Simulation summary

We ran r2SCAN+rVV10 on La6PtSe5 (space group C2/m) and found that its wavelength (dip in reflectance) is 560 nm and its reflectance (dip in reflectance) is 13 %.
When Ba2AmZrO6 (space group P4/mmm) is calculated with DFT-HSE06, the computed least direct gap is 2.62 eV.
When MgTiPt14 (space group P4/mmm, no. 123) is calculated with DFT-r2SCAN, the field gradient Vzz (Mg) is -0.27 ×10²¹ V/m², the field gradient's asymmetry (Mg) is 0.00, the quadrupole coupling size (Mg) is 1.30 MHz, the highest NQR line (Mg) is 0.389 MHz, the field gradient Vzz (Ti) is -1.60 ×10²¹ V/m² and the field gradient's asymmetry (Ti) is 0.00.
When La2ZrTiIr2 (space group Ibam, no. 72) is calculated with DFT-r2SCAN, the colour CIELAB (L*) is 74, the colour CIELAB (a*) is 4, the colour CIELAB (b*) is 0.00 and the colour CIELAB (C*) is 4.
We ran r2SCAN+rVV10 on C11H9FN2O3 (space group P-1) and found that its electron mass (at 3° from a) is 4.4 m_e and its electron mass (at 4° from the normal to the ac plane) is 6.6 m_e.
We ran r2SCAN+rVV10 on C17H16O4S2 (space group C2/c, no. 15) and found that its hole mass (at 5° from a) is 3.0 m_e, its hole mass (along b) is 5.5 m_e and its hole mass (at 5° from the normal to the ab plane) is 8.7 m_e.
When Tl5AtCl4 (space group C2/m, no. 12) is calculated with r2SCAN+rVV10, the band centre from the valence band top (filled shells, Cl 3p) is -2.33 eV.
When rhombohedral lanthanum cobalt manganite is calculated with r2SCAN+U, the mean Bader charge (La) is 2.16 e, the mean Bader charge (Co) is 1.43 e, the mean Bader charge (Mn) is 1.97 e and the mean Bader charge (O) is -1.28 e.
When Ba9As4S15 (space group R3m, no. 160) is calculated with r2SCAN+rVV10, the energy of formation is -1.7 eV/atom.
We ran DFT-r2SCAN on MgZrNiPt (space group F-43m, no. 216) and found that its states at the Fermi level is 0.45 per eV per atom.
When LaPdAgAl2 (space group P4/nmm) is calculated with DFT-r2SCAN, the mean Bader charge (La) is 1.57 e, the mean Bader charge (Pd) is -1.77 e, the mean Bader charge (Ag) is -2.04 e and the mean Bader charge (Al) is 1.12 e.
We ran DFT-r2SCAN on TcO2F (space group Imma, no. 74) and found that its states at the Fermi level is 0.44 per eV per atom.